First-principles data

crystal  symmetry  case  theory  remark  result
an isolated pair of neutral Se and Ir atoms  -  lowest electronic state found, classical scattering by the repulsive part of the potential, by centre-of-mass energy  scalar-relativistic r2SCAN  not checked against measurements  momentum-transfer cross section (at 100 eV) 4.71 Å²; momentum-transfer cross section (at 300 eV) 3.13 Å²; momentum-transfer cross section (at 1000 eV) 1.78 Å²; momentum-transfer cross section (at 3000 eV) 0.991 Å²
elementary step CCOH* + * → CCO* + H* on Ru(10$\bar{1}$5)  -  -  r2SCAN+rVV10//rev-vdW-DF2  not checked against measurements  reaction energy (each species adsorbed separately) -0.48 eV
gas-phase reaction Lu(OtBu)3 → Lu(OH)(OtBu)2 + Me2C=CH2  -  -  transition-state theory on r2SCAN-D4//PBE0-D3(BJ)  not checked against measurements  log10 of the high-pressure rate constant in s⁻¹ (200 °C) -15.0; log10 of the high-pressure rate constant in s⁻¹ (300 °C) -10.1; log10 of the high-pressure rate constant in s⁻¹ (400 °C) -6.6
single Co atom on free-standing monolayer 1H-WS$_2$ with a V_WS3 vacancy complex (one W and three neighbouring S, cut from the upper face)  -  -  r2SCAN+rVV10  this method missed its lab check  binding energy (at its deepest site, against the free atom, positive if bound) 5.26 eV; energy relative to the free atom (at the transition state for passing through) -5.23 eV; energy relative to bulk Co (at its deepest site) -0.37 eV; energy relative to bulk Co (at the transition state for passing through) -0.33 eV; energy relative to an adatom on the pristine sheet (at its deepest site) -3.12 eV; energy relative to an adatom on the pristine sheet (at the transition state for passing through) -3.08 eV
bare W(110)  -  O atom (bonded to 3 W of the surface) of reacted CO2 (split into CO (on W) and O (on W)), coverage 0.88 per nm²  r2SCAN ΔSCF on r2SCAN+rVV10 geometries  not checked against measurements; other products may be lower  core-level O 1s binding-energy shift (relative to O bonded to C in gaseous CO2, after adding the adsorbate-free surface's work function) -5.95 eV; initial-state part of the O 1s shift (relative to O bonded to C in gaseous CO2, after adding the adsorbate-free surface's work function) -0.64 eV; final-state (screening) part of the O 1s shift (relative to O bonded to C in gaseous CO2, after adding the adsorbate-free surface's work function) -5.31 eV
amorphous In-Ga-Zn-O (In:Ga:Zn = 2:1:2)  -  O atom (neighbours Zn at 1.95 Å (which has 4 O), In at 2.06 Å (5 O), In at 2.16 Å (5 O), In at 2.64 Å (6 O)), defect-free quenched configuration #4, spectral broadening 1 eV, measured ZnO peak used as the energy calibration standard  r2SCAN with half a core hole  such values missed their lab check; a learned potential made the glass  onset of the O K-edge absorption (where the cross-section reaches 0.25 Mb) 531.36 eV; centroid of the O K-edge absorption (over 528 to 548 eV) 538.15 eV; peak energy of the O K-edge absorption (1st of 3 peaks) 533.8 eV; peak energy of the O K-edge absorption (2nd of 3 peaks) 538.3 eV; peak energy of the O K-edge absorption (3rd of 3 peaks) 545.3 eV
Nb(NMe2)5 adsorbed on α-cristobalite SiO2(101) with 4.9 single silanols per nm²  -  intact molecule, surface coverage 0.61 nm^-2  ωB97M-V//r2SCAN+rVV10  the same calculation in r2SCAN+rVV10 missed its lab check  adsorption energy (negative if bound) -0.95 eV
stack of MoSe2, MoSe2 and WSe2 (bottom to top) in AbA CaC BcB stacking  -  site order bottom to top, uppercase = anion, coherently strained layers  r2SCAN+rVV10  not checked against measurements  valence band maximum relative to the vacuum above (at Γ) -5.170 eV; share of the valence band maximum on layer 1 from the bottom 21 %; share of the valence band maximum on layer 2 from the bottom 55 %; share of the valence band maximum on layer 3 from the bottom 24 %; conduction band minimum relative to the vacuum above (at 0.56 of the way from Γ to K) -3.928 eV; share of the conduction band minimum on layer 1 from the bottom 31 %
SiMe3(NHSiMe3) adsorbed on Si(100)-(2×1), with one OH and one H on each dimer, and every OH on the same side of the row  -  intact molecule, surface coverage 0.85 nm^-2  r2SCAN+rVV10  -  net Bader charge on the adsorbate 0.05 e; vacuum level shift on adsorption -0.21 eV
c-In$_2$O$_3$  -  Si$_{In}$-O$_{i}$ complex, charge +2, spin 1/2, on the In site with 6 O at a mean 2.19 Å, about C1 symmetry, nucleus: In with 6 O at 2.10 to 2.31 Å, 3.22 Å from the atom with the most spin  DD-PBE0 on HSE06 geometries  the isotropic part lacks core polarization  isotropic ¹¹⁵In hyperfine coupling a -28.5 MHz; axial ¹¹⁵In hyperfine coupling b (A∥ = a + 2b) 2.19 MHz
first intermediate in Si–O bond rupture by aqueous OH⁻ attack on a SiF$_3$–OSi(OH)$_2$F cluster representing SiO$_2$  -  3 further explicit waters, etchant at 1 mol/L, associative path; at this point: adduct  ωB97M-V/SMD//B3LYP-D4  -  Si-O Wiberg bond order (bond to the leaving group) 0.72; intrinsic atomic orbital charge on the central Si 2.04 e; intrinsic atomic orbital charge on the leaving O -1.03 e
(31$\bar{4}$0) 180° domain wall in wurtzite AlN  -  an IDB* broken by a kink at every 3.5 cells, which steps forward by shifting these kinks along, with both directions across the polar axis strained by +2%  LDA on r2SCAN+rVV10 geometries  not checked against measurements  wall energy 264.8 mJ/m²; barrier for the whole wall to move one step 112.3 mJ/m²
CHCCH* fragmentation step giving CHC* + CH* on an Mo(110) slab  -  -  rev-vdW-DF2  -  C-C distance in the transition state (breaking bond) 1.96 Å; magnitude of the transition state's imaginary frequency (rigid slab) 386 cm-1; net Bader charge on the adsorbate in the transition state -1.89 e; zero-point correction to the forward barrier -0.05 eV
Ni  Fm$\bar{3}$m, cubic  C$_{i}$, FM state, most stable position, C 6-fold coordinated to Ni  RPBE  rough, from a coarse k-mesh  relaxation volume 7.4 Å³
beta-Si$_3$N$_4$  -  O$_{i}$, net magnetization 1 μB (q = -1), 0 μB (q = -2)  HISS  one charge is never the lowest (negative U); one vibration describes it poorly; such values missed their lab check  Huang Rhys factor (charge -1, from the geometry of charge -2) 30; effective phonon energy (charge -1, along the -1/-2 configuration coordinate) 39 meV; Huang Rhys factor (charge -2, from the geometry of charge -1) 49; effective phonon energy (charge -2, along the -1/-2 configuration coordinate) 44 meV; emission width at 0 K (electron capture at charge -1) 0.49 eV
the gas-phase reaction Si(CH3)3(OCH3) + Si(OH)(OSiH3)3 → Si(OH)(CH3)3 + Si(OCH3)(OSiH3)3  -  second reactant: a molecular model of a lone silanol; surface modeled: silica  PW6B95-D3(BJ)//ωB97X-D3(BJ)  not checked against measurements; part of the path wasn't followed, so the barrier may be higher  activation enthalpy at 298 K (from separated reactants, singlet path) 60.9 kJ/mol